Simulation summary

Compound	Space group	System	Functional	Remark	Surface energy per unit area [J/m2]
NiPt₆Al (111)	P4/mmm	-	DFT (r2SCAN)	-	1.93
CsHf₂S₄ (001)	P2₁/m	-	DFT (r2SCAN)	-	0.26
Cu₅InSi₂Se₈ (110)	P1	-	DFT (r2SCAN)	-	0.28
RhPdBi2	P-3m1	(02-21) surface	r²SCAN+rVV10	-	0.98
Zr₄MoGe₃ (301)	I4/mcm	-	DFT (LDA)	-	2.19
MgHfPtZn (310)	F-43m	-	DFT (r2SCAN)	-	1.49
AlHfTaN₄ (10-1)	P2₁/c	-	DFT (r2SCAN)	-	1.72
Mg4Co7Ge	Amm2	(100) surface	DFT (r2SCAN)	-	1.65
CuAl3PN5	P21	(10-3) surface	DFT (r2SCAN)	-	1.97
TaNb2Re3	Cmmm	(100) surface	DFT (r2SCAN)	-	3.17
β-HfMo₂O₈ (110)	C2/c	-	DFT (r2SCAN)	-	0.56
MnSn₂ (211)	I4/mcm	-	DFT (r2SCAN)	-	0.75
ScNiAl (103)	Imma	ISPIN = 1	DFT (r2SCAN)	-	1.76
La2BeB7	P4bm	(110) surface	DFT (r2SCAN)	-	1.96
PdHf₇O₁₆ (010)	Cc	-	DFT (r2SCAN)	perhaps lowered by a distortion	1.65
Ni4B3	P21/c	(101) surface, no spin	DFT (r2SCAN)	-	2.25